Calculated properties

According to DFT (PBE), Hf incorporated on the Nb sublattice (Hf$_{\mathrm{Nb}}$) in D022 NbAl$_3$ (space group I4/mmm) (1/9 substitution) has a N(E) within ~0.4 eV of E$_F$ of 0.187 states/eV per atom.
At the BLYP level, a neutral Pd antisite on the W site (Pd$_{\mathrm{W}}$) in WPtPd (space group Imm2) (biaxial ε$_∥$ = -1.2%, (001) plane in the ordered lattice's basis, cell size 27 atoms) shows a N(E) within ~0.4 eV of E$_F$ of 0.628 states/eV per atom.
According to RPBE, the neutral N interstitial (N$_{\mathrm{i}}$) in ordered Zr$_{0.5}$Ti$_{0.5}$Si (space group Pmn2$_1$) (32-atom supercell) has a N(E) within ~0.4 eV of E$_F$ of 0.378 states/eV per atom.
At the optB88-vdW level, Bi incorporated on the Co sublattice (Bi$_{\mathrm{Co}}$) in CoNi$_2$S$_4$ (space group Fddd) (1/4 substitution) shows a N(E) within ~0.4 eV of E$_F$ of 0.581 states/eV per atom.
At the DFT-LDA level, WTiMo₂Te₈ (space group Pmm2) shows a N(E) within ~0.4 eV of E$_F$ of 0.450 states/eV per atom.
At the DFT (r2SCAN) level, a neutral O monovacancy (V$_{\mathrm{O}}$) (site 4 of 4) in Ca$_3$ZnCu$_2$O$_6$ (space group P2/m) (24-atom supercell) (remark: doubtful: the average over energy may be far from the value at the Fermi level itself, and can even change the other way) shows a N(E) within ~0.4 eV of E$_F$ of 0.089 states/eV per atom.
At the DFT (PBEsol) level, Ir$_2$PdNiSi$_2$Ge$_2$ (space group Pm) shows a N(E) within ~0.4 eV of E$_F$ of 0.274 states/eV per atom and an energy of mixing ΔE$_{mix}$ (reference states: Ir$_2$PdNiSi$_4$ and Ir$_2$PdNiGe$_4$, both in space group Pm) of 39.15 meV/atom.
At the vdW-DF-C09 level, tetragonal Bi$_2$Pd (-1.2% biaxial strain in the (001) plane) shows a N(E) within ~0.4 eV of E$_F$ of 0.384 states/eV per atom.